{"formula": "mixed-valence perovskite CsAuBr3", "case": "selenium substituting for bromine (Se_{Br}) (5-fold site), 1 in 18", "xc": "r2SCAN", "net spin moment of the cell [μB]": 1, "largest spin moment on one atom [μB]": 0.397}